1. cubic Laves phase YNi2(111)/orthorhombic SiSe2(010) interface: r2SCAN+rVV10 shortest distance across 2.29 Å, interface dipole -1.09 eV
2. InAs/Al0.9375Ga0.0625As0.3125Sb0.6875 heterostructure grown on InAs(001): HSE06 + SOC electron barrier from the first layer into the second 1.231 eV, hole barrier from the first layer into the second -0.132 eV, calculated first layer's gap 0.300 eV, calculated second layer's gap 1.398 eV